Calculated properties

In the lab, PbSe (halite, Fm-3m) at ambient pressure shows a band gap of 0.27 eV. With DFT-HSE06, we obtain for rock-salt PbSe (space group Fm-3m) (at 8 GPa) (remark: doubtful: the step to a band edge, which was taken from another method's bands, may not hold here) a calculated energy gap of 0.00 eV.

With DFT-r2SCAN, we obtain for TaNbGe (space group P3m1) a near-Fermi-level density of states (DOS, window half-width ≈ 0.2 eV) of 0.435 states/eV per atom and a mean magnitude of the group velocity on the Fermi surface of 4.829 10⁵ m/s.